We ran HSE06 hybrid DFT on the (110) surface of Fe3CoPt4 (P4/mmm) (3.8 Å film) (remark: doubtful: it includes the strain energy of another functional's geometry) and found that its surface formation energy is 2.0 J m-2. When a Co atom occupying a Fe lattice site in monoclinic Ni₅Pt₂Fe₂Mn (#12) (site fraction 1/6) is calculated with GGA-PBEsol, the D(E) averaged from about 0.4 eV below to about 0.4 eV above E_F is 1.061 states/eV per atom, the spin polarisation near the Fermi level is -24.99 %, the total magnetic moment per cell is 36.82 μ_B and the largest on-site spin moment is 3.153 μ_B. We ran TM on a (112̄0)-oriented trigonal GaBiTeO₆ surface (#149) (slab thickness = 7.8 Å) (remark: doubtful: it includes the strain energy of another functional's geometry) and found that its surface formation energy is 1.3 J m-2. When a (110)-oriented tetragonal ScMg₄Ca₃ surface (#123) (slab thickness = 13.4 Å) is calculated with HSE06 hybrid DFT (remark: doubtful: it includes the strain energy of another functional's geometry), the surface formation energy is 0.7 J m-2.